Computed values

N-covered Rh(100) at a coverage of 3.5 N atoms/nm², starting from the clean surface, reaction N(g) → N(surface), A = 1.15 nm² per surface cell by RPBE//r2SCAN+rVV10 (remark: r2SCAN+rVV10 missed its lab check) => mean reaction energy (from zero up to this coverage) -5.19 eV
the second intermediate in the aqueous cleavage of the Si-Ge bond of Si(GeH3)(OH)2-GeH3 (a cluster model of SiGe) by F⁻, 6 further explicit waters, etchant at 1 mol/L, associative path; at this point: with the bond broken and a new group on the center by ωB97M-V/SMD//B3LYP-D4 => intrinsic atomic orbital charge on the central Si 1.60 e, intrinsic atomic orbital charge on the leaving Ge -0.35 e, Si-F Wiberg bond order (new bond) 0.61
bare Mo(110), N atom (bonded to C and Ta, and to Mo of the surface) of intact adsorbed Ta(NtBu)(NEt2)3, coverage 0.65 per nm² by PBEsol ΔSCF on r2SCAN+rVV10 geometries (remark: not checked against measurements) => core-level N 1s binding-energy shift (relative to N bonded to C and Ta in gaseous Ta(NtBu)(NEt2)3, after adding the adsorbate-free surface's work function) 0.10 eV
P-3m1 hexagonal La2O3 (0001) film, free-standing, 4 cation layers, hkl for a 3.9 × 3.9 × 6.1 Å cell, 2×2 in-plane cell, +1 H2O per face per 53 Å² by r2SCAN+rVV10 (remark: not checked against measurements; it may have no barrier to the lower form; only metastable) => mean bond length of O bound to 3 cations (at the surface) 2.32 Å, mean Bader charge of O bound to 3 cations (at the surface) -1.35 e, mean bond length of O bound to 4 cations (at the surface) 2.38 Å, mean Bader charge of O bound to 4 cations (at the surface) -1.35 e, mean bond length of OH bound to 2 cations (at the surface) 2.46 Å, mean Bader charge of OH bound to 2 cations (at the surface) -0.75 e
H/4H-SiC(0001) at a coverage of one H on every surface Si site, etch step (*C)3Si• + C2F6(g) → (*C)3SiF + CF3(CF2)(g) (the dangling bond taking F from C2F6), 0.98 nm² slab model by rev-vdW-DF2//r2SCAN+rVV10 (remark: not checked against measurements; on the hexagonally stacked one of this polytype's two terraces) => adsorption energy before reaction (negative if bound) -0.19 eV, reaction energy (from the separated reactants to the separated products) -1.17 eV, reaction energy (from the separated reactants to the adsorbed products, before desorption) -1.40 eV, desorption energy of the gaseous product 0.23 eV
gas-phase protolysis Rh(CH2CHCH2)3 + CH3C(O)OH → Rh(CH2CHCH2)2(CH3C(O)O) + CH3CHCH2 by transition-state theory with Eckart tunneling on PBE0-D3(BJ)//ωB97X-D3(BJ) (remark: the same calculation in ωB97M-V missed its lab check on rates; part of the path wasn't followed, so the barrier may be higher) => log10 of the rate constant in cm³ molecule⁻¹ s⁻¹ (100 °C, high-pressure limit) -22.2, log10 of the rate constant in cm³ molecule⁻¹ s⁻¹ (200 °C, high-pressure limit) -20.9, log10 of the rate constant in cm³ molecule⁻¹ s⁻¹ (300 °C, high-pressure limit) -19.9, log10 of the rate constant in cm³ molecule⁻¹ s⁻¹ (400 °C, high-pressure limit) -19.2
amorphous Hf2Si2O5N2 network, one H2O molecule, at one cell's bottleneck, in a ring of 2 Hf, 4 Si, 1 N and 5 O atoms, centred 1.72 Å from the nearest atom of the undisturbed glass, closest contact H to O 1.38 Å, at the transition state by r2SCAN+rVV10 (remark: a learned potential made the glass; for the intact gas, which may also react with the glass) => harmonic wavenumber of the guest with the glass held still (highest mode) 3260 cm-1, harmonic wavenumber of the guest with the glass held still (2nd highest mode) 3250 cm-1, harmonic wavenumber of the guest with the glass held still (3rd highest mode) 1520 cm-1, harmonic wavenumber of the guest with the glass held still (4th highest mode) 1020 cm-1, harmonic wavenumber of the guest with the glass held still (5th highest mode) 740 cm-1, harmonic wavenumber of the guest with the glass held still (6th highest mode) 600 cm-1
ordered Ga0.875Al0.125As (F-43m, No. 216), P_{i} center, ordered phase of the alloy by HSE06 (remark: a lower state may be missing; spin-orbit coupling matters here, and is left out; a charge may not be stable; this method missed its lab check) => transition level above valence band (+1/0) 0.81 eV, transition level below conduction band (+1/0) 0.68 eV, transition level above valence band (0/-1) 0.87 eV, transition level below conduction band (0/-1) 0.62 eV
hydroxylated monoclinic ZrO2(-111) surface (4.5 bridging OH/nm²), C atom (bonded to N and 2 C; C-N 1.35 Å, C-C 1.40 to 1.41 Å) of intact adsorbed benzotriazole, adsorption density 0.75 nm⁻² by r2SCAN ΔSCF on r2SCAN+rVV10 geometries (remark: not checked against measurements; at best metastable, as a reacted form is lower; a bond of the surface opens) => core-level C 1s binding-energy shift (relative to C bonded to N and 2 C in gaseous benzotriazole, 1.36, 1.39 and 1.41 Å from its heavy neighbours) -0.87 eV, initial-state part of the C 1s shift (relative to C bonded to N and 2 C in gaseous benzotriazole, 1.36, 1.39 and 1.41 Å from its heavy neighbours) 0.16 eV, final-state (screening) part of the C 1s shift (relative to C bonded to N and 2 C in gaseous benzotriazole, 1.36, 1.39 and 1.41 Å from its heavy neighbours) -1.03 eV
zincblende Si0.5Ge0.5, Cu_{Si} center, alloy with ordered site occupancy, spin-only moment 1 μ_B at charge state -2, 0 μ_B at charge state -3 by HSE06 (remark: such barriers missed their lab check, and real ones can be far lower) => classical capture barrier from the configuration-coordinate curves (electron capture at charge -2) 0.01 eV, Marcus capture barrier (electron capture at charge -2) 0.01 eV, Marcus capture barrier (hole capture at charge -3) 1.85 eV
initially bare Nb(110), after adsorbing 19.6 F per nm², reaction HF(g) → F(surface) + 1/2 H2(g), 0.92 nm² cell by rev-vdW-DF2//r2SCAN+rVV10 (remark: r2SCAN+rVV10 missed its lab check; a rebuilt layer, which a real surface needn't reach) => mean reaction energy (from zero up to this coverage) -1.62 eV
polar orthorhombic hafnium oxide (Pca2_1, No. 29), (Sc_{Hf} + Si_{Hf}) complex, charge 0, spin 1/2, about C1 symmetry, nucleus: Sc with 7 O at 2.03 to 2.57 Å, part of the defect, 2.57 Å from the atom with the most spin by HSE06 (remark: not checked against measurements; a lower, rearranged state exists; the electron may be partly the host's own) => quadrupole coupling eQVzz/h of ⁴⁵Sc -33.5 MHz, field-gradient asymmetry η 0.34
the aqueous cleavage of the B-N bond of B(NH2)(OH)-NHB(NH2)2 (a cluster model of boron nitride) by water, 3 further explicit waters, in pure water, associative path by PBE0-D3(BJ)/SMD//B3LYP-D4 (remark: this method missed its lab check) => Gibbs energy barrier at 25 °C (largest rise from the reactants or any minimum reached first) 73.4 kJ/mol, log10 of the Eyring rate per bond in s⁻¹ (25 °C, in pure water) -0.1
zircon-type hafnium silicate, Mn_{Hf} center, charge -1, spin 2, about C2v symmetry, nucleus: Si with 4 O at 1.63 to 1.64 Å, 3.62 Å from the atom with the most spin, mean of 2 alike by PBEsol on HSE06 geometries (remark: the isotropic part lacks core polarization) => isotropic ²⁹Si hyperfine coupling a -3.12 MHz, axial ²⁹Si hyperfine coupling b (A∥ = a + 2b) -0.46 MHz
cubic gallium arsenide, (O_{As} + S_{As}) complex, spin-1/2 center with charge +1, near-Cs symmetry by DD-PBE0 on HSE06 geometries (remark: this charge is never the stable one) => net spin on all the As atoms 0.31 electrons, net spin on all the Ga atoms 0.55 electrons, net spin on all the O atoms 0.08 electrons, net spin on all the S atoms 0.06 electrons
c-boron nitride, Zr_{B} center, neutral charge state, 1 unpaired electron, defect concentration 1 × 10²⁰ cm⁻³ by HSE06 (partly with r2SCAN force constants) + T-matrix and Boltzmann transport (remark: the same calculation in r2SCAN missed its lab check; leaves out scattering by the defect's spin or reorientation; from a small supercell, whose images affect the defect strongly; the force constants are rough) => lattice thermal conductivity at 300 K (free paths limited by boundaries to 20 nm) 54.3 W/(m K), lattice thermal conductivity at 300 K (free paths limited by boundaries to 100 nm) 124 W/(m K), lattice thermal conductivity at 300 K (free paths limited by boundaries to 1000 nm) 197 W/(m K)
amorphous In-Zn mixed oxide with a molar In-to-Zn ratio of 5:1, In atom (bonded to 6 O; 3.73 Å from the defect) at an O vacancy holding two H (charge +2; as one H on metal and a hydroxyl; the missing O was bonded to 2 In and 1 Zn; nearest metals Zn at 1.8 Å, In at 2.2 Å, In at 2.5 Å, In at 3.4 Å and In at 3.4 Å) by r2SCAN (remark: not checked against measurements; a learned potential made the glass; without the cell's charged background, about 0.2 eV higher per unit of positive charge; with the core hole its sign may differ) => initial-state In 1s binding-energy shift (relative to its element's mean in the defect-free film) -0.03 eV, initial-state In 1s binding-energy shift (relative to the same atom without the defect) 0.08 eV
copper (Fm-3m, No. 225), zinc impurity atom on the (111) facet, stepped (557) surface, no reconstruction, close-packed A steps separated by 12.4 Å terraces, one step-edge Cu replaced by Zn every 7.6 Å along the edge by PBEsol (remark: converged only to about 0.04 eV) => change in the work function from the clean surface's -0.01 eV
zirconium disilicide (Cmcm, No. 63), chlorine trapped by the zirconium vacancy, Cl surrounded by 3 Zr and 7 Si, with matrix Si pushed off the regular sites by RPBE on rescaled r2SCAN geometries (remark: not checked against measurements) => binding energy of interstitial Cl to the vacancy (positive if they attract, without zero-point energy) 2.21 eV, binding energy of interstitial Cl to the vacancy (positive if they attract, with zero-point energy from r2SCAN) 2.21 eV
diamond(100)-2×1 with two H per surface dimer, one on each atom, etch step (*C)2(*CH)CH + H(g) → (*C)(*CH)CH2 + *C• (H• breaking the C-C back bond), A = 1.01 nm² per surface cell by r2SCAN+rVV10 => length of the new C-H bond in the product 1.10 Å
low-cristobalite SiO2(101) (single-silanol coverage: 4.9 nm⁻²), band of the Ru-O stretch of OH bonded to Ru (one mode per cell) at the reacting site after the step O-Ru(C5H5)* + H2O → O-Ru(OH)* + CpH (earlier: RuCp2 binds at O-H and loses Cp as CpH), A_cell = 1.6 nm² by PBEsol (remark: such values missed their lab check in r2SCAN+rVV10; the product may have lower forms; less sure, as it couples to atoms that were held) => harmonic wavenumber 604 cm-1
SiH3Cl* → SiH2Cl* + H* on CsCl-type RuSi(110), Ru/Si termination, 2.1 C(CH2)3 per nm² precoverage, 0.97 nm² cell, tmm: trimethylenemethane by harmonic transition-state theory on RPBE//rev-vdW-DF2 (remark: it may split as it lands) => log10 of the forward rate constant in s⁻¹ (200 °C) 10.2, log10 of the forward rate constant in s⁻¹ (300 °C) 10.7, log10 of the forward rate constant in s⁻¹ (400 °C) 11.1
O_i point defect near the interface of a-HfO2 on a-In2O3, 1.7 Å into the amorphous HfO2 from interface 2, bonded to 2 In + 1 O at charge +2, bonded to 2 Hf + 1 In at charge -2, Fermi level at the VBM of amorphous In2O3, against O2 molecules by r2SCAN (remark: one site in one model; not converged with the cell's size; its depth differs with its charge; not checked against measurements) => formation energy (charge +2) -0.83 eV
aluminum antimonide (F-43m, No. 216), Co_{Al} center, 1 × 10^20 defects per cm^3, each with charge -1 and 3 unpaired electrons, no phonon scattering by free carriers by r2SCAN + T-matrix and Boltzmann transport (remark: this method missed its lab check on dopants that give free carriers; leaves out scattering by the defect's spin or reorientation) => mean phonon-defect scattering rate from the mass change alone (0.5 THz) 0.0048 ns⁻¹, mean phonon-defect scattering rate from the mass change alone (1 THz) 0.11 ns⁻¹, mean phonon-defect scattering rate from the mass change alone (1.5 THz) 1.4 ns⁻¹, mean phonon-defect scattering rate from the mass change alone (2 THz) 6.1 ns⁻¹, mean phonon-defect scattering rate from the mass change alone (3 THz) 4.1 ns⁻¹